Computed values

According to HSE06 on r2SCAN geometries, an O atom (bonded to 1 In and 2 Ga; 2.70 Å from the defect) at interstitial H (charge -1; as H on metal; nearest metals Ga at 1.6 Å, Ga at 2.9 Å, In at 3.0 Å, Zn at 3.5 Å and Ga at 3.5 Å) in a-In–Ga–Zn–O with cation ratio In:Ga:Zn = 3:2:1 (remark: such values missed their lab check; a learned potential made the glass; usually not the lowest form at this charge) has a ¹⁷O C_Q of 5.78 MHz.
According to r2SCAN, an O atom (bonded to 1 In and 3 Zn; 2.58 Å from the defect) at interstitial H (charge -1; as H on metal; nearest metals Zn at 1.7 Å, Zn at 1.8 Å, Zn at 1.9 Å, Zn at 2.4 Å and Ga at 3.1 Å) in a-In–Ga–Zn–O with cation ratio In:Ga:Zn = 1:3:6 (remark: such values missed their lab check; a learned potential made the glass; usually not the lowest form at this charge; includes a lasting rearrangement of the glass) has a ¹⁷O C_Q of 2.33 MHz and an EFG tensor asymmetry of 0.45.
According to HSE06 on r2SCAN geometries, an O atom (bonded to 3 In at 2.18 to 2.26 Å) in a-InZnO (In:Zn = 5:1) (quenched structure 4, no defects) (remark: such values missed their lab check; a learned potential made the glass) has a ¹⁷O C_Q of 2.36 MHz.
According to r2SCAN, an O atom (bonded to 1 In and 2 Zn at 1.88 to 2.12 Å) in a-In–Ga–Zn–O with cation ratio In:Ga:Zn = 5:1:6 (quenched structure 6, no defects) (remark: such values missed their lab check; a learned potential made the glass) has a ¹⁷O C_Q of 3.47 MHz and an EFG tensor asymmetry of 0.55.
At the LAK on r2SCAN geometries level, an O atom (neighbours Ga at 1.77 Å (which has 4 O), Ga at 1.90 Å (5 O); 3.57 Å from the defect) at an O vacancy holding one H (charge -1; as H on metal; the missing O was bonded to 3 Ga; nearest metals Ga at 1.6 Å, Ga at 2.1 Å, Ga at 2.2 Å, Zn at 3.2 Å and Ga at 3.6 Å) in a-GaZnO (Ga:Zn = 5:1) (remark: such values missed their lab check; a learned potential made the glass; metals trap two of the electrons) shows a ¹⁷O C_Q of -6.30 MHz and an EFG tensor asymmetry of 0.26.
According to r2SCAN, an O atom (bonded to 3 In and 1 Ga; 3.59 Å from the defect) at an O vacancy holding two H (charge +2; as one H on metal and a hydroxyl; the missing O was bonded to 4 In; nearest metals In at 2.1 Å, In at 2.5 Å, In at 2.6 Å, In at 3.1 Å and In at 3.7 Å) in a-In–Ga–Zn–O with cation ratio In:Ga:Zn = 3:1:1 (remark: such values missed their lab check; a learned potential made the glass) has a ¹⁷O C_Q of 2.38 MHz and an EFG tensor asymmetry of 0.47.
According to LAK on r2SCAN geometries, an O atom (bonded to 2 In, 1 Ga and 1 Zn; 3.92 Å from the defect) at interstitial H (charge +1; as a hydroxyl; nearest metals Ga at 2.7 Å, In at 2.7 Å, In at 2.8 Å, In at 2.9 Å and In at 3.0 Å) in amorphous In-Ga-Zn oxide (In:Ga:Zn = 4:1:1) (remark: such values missed their lab check; a learned potential made the glass; includes a lasting rearrangement of the glass) has a ¹⁷O C_Q of 2.81 MHz.
At the HSE06 on r2SCAN geometries level, an O atom (bonded to 1 In and 3 Zn at 1.96 to 2.11 Å) in a-In–Ga–Zn–O with cation ratio In:Ga:Zn = 5:1:3 (quenched structure 6, no defects) (remark: such values missed their lab check; a learned potential made the glass) shows a ¹⁷O C_Q of 2.58 MHz.
At the HSE06 on r2SCAN geometries level, an O atom (bonded to 1 Ga and 2 Zn; 3.28 Å from the defect) at an O vacancy with one H 3.5 Å away (charge -1; as H on metal; the missing O was bonded to 1 In and 3 Zn; the metals nearest to the vacant site are In at 1.6 Å, In at 1.8 Å, Zn at 2.0 Å, Zn at 3.6 Å and In at 3.9 Å) in amorphous InGaZnO4 (cooled at 270 K/ps) (remark: such values missed their lab check; a learned potential made the glass; metals trap two of the electrons, and in HSE06 such forms are almost never as stable as charge +1; includes a lasting rearrangement of the glass) shows a ¹⁷O C_Q of 4.49 MHz.
At the r2SCAN level, an O atom (bonded to 3 Ga; 3.32 Å from the defect) at an O vacancy with one H 2.3 Å away (charge -1; as H on metal; the missing O was bonded to 3 Ga; the metals nearest to the vacant site are Ga at 1.0 Å, Ga at 1.7 Å, Ga at 3.0 Å, Ga at 3.5 Å and Ga at 3.6 Å) in glassy Ga$_2$O$_3$ (remark: such values missed their lab check; a learned potential made the glass; metals trap two of the electrons; includes a lasting rearrangement of the glass) shows a ¹⁷O C_Q of 5.45 MHz and an EFG tensor asymmetry of 0.56.
At the HSE06 on r2SCAN geometries level, an O atom (bonded to 1 In and 2 Ga at 1.83 to 2.04 Å) in a-In–Ga–Zn–O with cation ratio In:Ga:Zn = 2:3:1 (quenched structure 6, no defects) (remark: such values missed their lab check; a learned potential made the glass) shows a ¹⁷O C_Q of 4.81 MHz.
At the HSE06 on r2SCAN geometries level, an O atom (bonded to 4 In at 2.15 to 2.51 Å) in a-InZnO (In:Zn = 2:1) (quenched structure 6, no defects) (remark: such values missed their lab check; a learned potential made the glass) shows a ¹⁷O C_Q of 2.60 MHz.
According to HSE06 on r2SCAN geometries, an O atom (bonded to 1 In and 2 Ga; 1.85 Å from the defect) at an O vacancy (charge +2; the missing O was bonded to 3 Ga; nearest metals Ga at 2.3 Å, Ga at 2.3 Å, Ga at 2.9 Å, Zn at 3.0 Å and Ga at 3.0 Å) in amorphous In-Ga-Zn oxide (In:Ga:Zn = 1:4:1) (remark: such values missed their lab check; a learned potential made the glass; includes a lasting rearrangement of the glass; the sign means little, as η is near 1) has a ¹⁷O C_Q of 4.73 MHz.
According to HSE06 on r2SCAN geometries, an O atom (bonded to 3 In and 1 Ga; 3.50 Å from the defect) at an O vacancy (charge 0; the missing O was bonded to 3 In; nearest metals In at 1.6 Å, In at 1.8 Å, In at 2.3 Å, Ga at 3.6 Å and In at 3.8 Å) in a-InGaO (In:Ga = 3:1) (remark: such values missed their lab check; a learned potential made the glass) has a ¹⁷O C_Q of 3.17 MHz.
According to LAK on r2SCAN geometries, an O atom (bonded to 1 In, 1 Ga and 2 Zn; 3.81 Å from the defect) at interstitial H (charge +1; as a hydroxyl; nearest metals Ga at 2.4 Å, Ga at 2.5 Å, Ga at 2.5 Å, Zn at 2.6 Å and In at 3.1 Å) in a-In–Ga–Zn–O with cation ratio In:Ga:Zn = 1:3:2 (remark: such values missed their lab check; a learned potential made the glass) has a ¹⁷O C_Q of -2.09 MHz.
According to HSE06 on r2SCAN geometries, an O atom (bonded to 2 Ga and 1 Zn; 3.67 Å from the defect) at interstitial H (charge +1; as a hydroxyl; nearest metals Ga at 2.4 Å, Zn at 2.5 Å, Ga at 2.6 Å, Zn at 3.1 Å and Zn at 3.1 Å) in a-GaZnO (Ga:Zn = 1:1) (remark: such values missed their lab check; a learned potential made the glass; includes a lasting rearrangement of the glass) has a ¹⁷O C_Q of 5.73 MHz.
According to r2SCAN, an O atom (bonded to 4 In at 2.16 to 2.30 Å) in a-InGaO (In:Ga = 2:1) (quenched structure 3, no defects) (remark: such values missed their lab check; a learned potential made the glass) has a ¹⁷O C_Q of -1.96 MHz and an EFG tensor asymmetry of 0.89.
According to HSE06 on r2SCAN geometries, an O atom (bonded to 1 In and 3 Zn; 2.63 Å from the defect) at an O vacancy with one H 2.9 Å away (charge -1; as H on metal; the missing O was bonded to 4 Zn; the metals nearest to the vacant site are Zn at 1.5 Å, Zn at 1.6 Å, Zn at 1.8 Å, Zn at 2.3 Å and Zn at 3.2 Å) in a-InZnO (In:Zn = 1:2) (remark: such values missed their lab check; a learned potential made the glass; it may ionize in a larger cell; metals trap two of the electrons, and in HSE06 such forms are almost never as stable as charge +1) has a ¹⁷O C_Q of -4.35 MHz.
At the HSE06 on r2SCAN geometries level, an O atom (bonded to 2 Ga and 1 Zn; 3.88 Å from the defect) at interstitial H (charge -1; as H on metal; nearest metals Ga at 1.6 Å, In at 2.1 Å, In at 2.9 Å, Zn at 3.4 Å and Ga at 3.7 Å) in a-In–Ga–Zn–O with cation ratio In:Ga:Zn = 2:1:3 (remark: such values missed their lab check; a learned potential made the glass; usually not the lowest form at this charge; includes a lasting rearrangement of the glass) shows a ¹⁷O C_Q of 4.94 MHz.
At the HSE06 on r2SCAN geometries level, an O atom (bonded to 1 Ga and 2 Zn at 1.83 to 1.96 Å) (the higher in coupling of 2 such) in a-GaZnO (Ga:Zn = 1:2) (quenched structure 7, no defects) (remark: such values missed their lab check; a learned potential made the glass) shows a ¹⁷O C_Q of 4.97 MHz.
At the r2SCAN level, an O atom (bonded to 3 In and 1 Zn; 2.92 Å from the defect) at an O vacancy with one H 4.6 Å away (charge -1; as H on metal; the missing O was bonded to 3 In and 1 Zn; the metals nearest to the vacant site are In at 1.7 Å, In at 2.3 Å, In at 2.5 Å, In at 2.5 Å and Zn at 3.5 Å) in a-InZnO (In:Zn = 1:1) (remark: such values missed their lab check; a learned potential made the glass; it may ionize in a larger cell; metals trap two of the electrons, and in HSE06 such forms are almost never as stable as charge +1; the sign means little, as η is near 1) shows a ¹⁷O C_Q of -2.68 MHz and an EFG tensor asymmetry of 0.98.
At the HSE06 on r2SCAN geometries level, an O atom (neighbours Ga at 1.83 Å (which has 4 O), Zn at 1.92 Å (4 O), Zn at 2.03 Å (4 O), Zn at 2.14 Å (3 O); 2.46 Å from the defect) at an O vacancy (charge 0; the missing O was bonded to 1 Ga and 2 Zn; nearest metals Zn at 1.6 Å, Zn at 1.6 Å, Ga at 2.4 Å, Zn at 2.7 Å and Zn at 2.8 Å) in a-GaZnO (Ga:Zn = 1:5) (remark: such values missed their lab check; a learned potential made the glass) shows a ¹⁷O C_Q of -3.20 MHz and an EFG tensor asymmetry of 0.31.
According to LAK on r2SCAN geometries, an O atom (bonded to 3 In; 3.60 Å from the defect) at two interstitial H from a split H2 (charge 0; as one H on metal and a hydroxyl; the metals nearest to either H are Zn at 1.6 Å, In at 2.7 Å, In at 2.8 Å, Zn at 2.8 Å and In at 3.1 Å) in a-In–Ga–Zn–O with cation ratio In:Ga:Zn = 2:1:2 (remark: such values missed their lab check; a learned potential made the glass) has a ¹⁷O C_Q of 2.82 MHz.
At the HSE06 on r2SCAN geometries level, an O atom (bonded to 1 Ga and 3 Zn at 1.84 to 2.48 Å) in amorphous In-Ga-Zn oxide (In:Ga:Zn = 1:1:4) (defect-free, quenched sample 6) (remark: such values missed their lab check; a learned potential made the glass; the sign means little, as η is near 1) shows a ¹⁷O C_Q of 3.48 MHz.